CdPd$_2$Cu (space group Fm-3m)
functional: DFT (PBEsol)
DOS near E$_F$ (about ±0.2 eV): 0.228 states/eV per atom
average Fermi velocity: 8.290 10⁵ m/s
G$_H$: 36.03 GPa
Young's modulus (Voigt–Reuss–Hill average): 100.4 GPa
elastic stiffness constant C$_{11}$: 169.8 GPa
elastic stiffness constant C$_{12}$: 150.7 GPa

BiN$_2$F$_5$ (space group Immm)
functional: DSH+SOC
calculated E$_g$ (direct): 8.300 eV

CrB-type YSi (space group Cmcm), uniaxially strained by -0.8% along [100]
functional: r2SCAN meta-GGA
volume per atom: 21.6 A^3/atom

ordered In$_{0.25}$Al$_{0.75}$ (space group Cmmm)
functional: DFT (PBEsol)
calculated band gap E$_g$: 0.00 eV

AgCuZnSiTe$_3$Se (space group P1)
functional: DFT (PBEsol)
bulk elastic modulus: 57 GPa

RhSn$_2$ (space group I4/mcm), biaxial ε$_∥$ = +2%, (110) plane
functional: MACE-MPA-0 (machine-learned potential)
remark: without LO-TO splitting
top zone-centre optical mode: 146 cm-1

Ba2AlNbO6 (space group Fm-3m)
functional: vdW-DF3-opt1
bulk elastic modulus: 172 GPa

Sc$_2$RuCo (space group P4/mmm)
functional: HSE06 hybrid DFT
remark: doubtful: it includes the strain energy of another functional's geometry
E$_f$: -0.48 eV per atom

ZrSi$_5$C$_6$ (space group R3), using the TiSi$_5$C$_6$ cell parameters
functional: DD-r2SCANH
calculated band gap E$_g$: 2.03 eV

BaSn3Te4 (space group Pm-3m)
functional: DFT (PBEsol)
Debye temperature from elastic constants: 189.4 K

Y$_2$Ni$_2$Si (space group Immm)
functional: DFT (PBEsol)
remark: without LO-TO splitting
top zone-centre optical mode: 343 cm-1

Na$_2$Li$_2$CaP$_2$ (space group R-3m)
functional: RS-DDH
calculated band gap E$_g$: 2.08 eV

YPt$_3$P (space group P4mm), biaxial ε$_∥$ = -1%, (001) plane
functional: r2SCAN+SOC
volume per atom: 17.1 A^3/atom

BeMg$_2$CdTe$_4$ (space group P-42m)
functional: DFT (PBEsol)
electron effective mass: 0.16 mₑ

CrTiAs$_2$ (space group P-3m1)
functional: r2SCAN meta-GGA
mass density: 6.067 g cm⁻³
average nearest-neighbor distance: 2.558 Å
cell length a: 3.627 Å
lattice constant c: 5.998 Å
average Ti-site bond length (8 nearest neighbors): 2.708 Å

Ni$_2$In$_3$ (space group P-3m1), biaxial ε$_∥$ = +2%, (11-20) plane
functional: r2SCAN meta-GGA
(11-20) out-of-plane strain: -1.665 %

In4GaSb5 (space group R3m)
functional: r2SCAN meta-GGA
remark: without LO-TO splitting
top zone-centre optical mode: 206 cm-1

Pb$_2$NiF$_6$ (space group P-3)
functional: LDA+U
magnetic moment per atom: 0.22 μB per atom

Pb$_3$Sn$_2$S$_3$Se$_2$ (space group R3m)
functional: r2SCANh+SOC
calculated E$_g$ (direct): 0.155 eV

sudovikovite (PtSe$_2$), +2.25% [11-20]/[0001] shear strain
functional: r2SCAN+D3(BJ)
lowest zone-centre optic mode frequency (negative when imaginary): 176.3 cm-1

Sn$_2$PtS$_4$Se$_2$ (space group C2/m), biaxial ε$_∥$ = -0.5%, (100) plane
functional: rVV10
remark: without LO-TO splitting
top zone-centre optical mode: 297 cm-1

Hf$_3$TiRh$_4$P$_4$ (space group P-43m)
functional: r2SCAN meta-GGA
calculated E$_g$ (direct): 1.358 eV

Fe$_2$NiSi (space group Imm2)
functional: DFT (PBEsol)
volume per atom: 10.8 A^3/atom

Au$_2$ZnSiS$_2$Se$_2$ (space group C2)
functional: r2SCAN meta-GGA
directionally averaged hole effective mass (harmonic mean): 0.778 mₑ

CaMgGe$_2$Al (space group I-4m2)
functional: DFT (PBEsol)
intrinsic resistivity at 300 K: 29.8 micro-ohm cm

CaPdF$_6$ (space group Fm-3m), biaxial ε$_∥$ = +3%, (111) plane
functional: r2SCAN meta-GGA
cell length a: 8.325 Å
mass density: 3.011 g cm⁻³
average nearest-neighbor distance: 1.953 Å
shortest F nearest-neighbour distance: 1.910 Å
distance from F to its farthest first-shell neighbor: 1.910 Å
(111) out-of-plane strain: -4.708 %
expt.: unstrained CaPdF6 (LiSbF6 type, R-3): density 3.8 g/cm³ (direct density measurement)

La$_2$Rh$_4$Zn$_5$In (space group Cmmm)
functional: PET-OMat-S (machine-learned potential)
volume per atom: 18.6 A^3/atom

C54 TiGe2 (space group Fddd), -1% biaxial strain in the (001) plane
functional: HSE06 hybrid DFT
calculated band gap E$_g$: 0.00 eV
expt.: unstrained TiGe2 (Fddd): band gap 0 eV (metallic, no gap)

Mg2Cd2Se3Te (space group Pm)
functional: DFT (PBEsol)
remark: without LO-TO splitting
top zone-centre optical mode: 275 cm-1

Al3In2As5 (space group Imm2)
functional: r2SCAN+rVV10
calculated band gap E$_g$: 1.47 eV

MgCd$_3$TeS$_2$Se (space group Pm)
functional: r2SCAN meta-GGA
directionally averaged hole effective mass (harmonic mean): 0.466 mₑ
ω$_{max}$(Γ) of the simulation cell: 355.8 cm-1
enthalpy of mixing ΔH$_{mix}$ from the Pm end members MgCd$_3$S$_3$Se and MgCd$_3$Te$_3$Se: 21.46 meV/atom

VRuGa (space group I4mm)
functional: HSE06 hybrid DFT
E$_f$: -0.47 eV per atom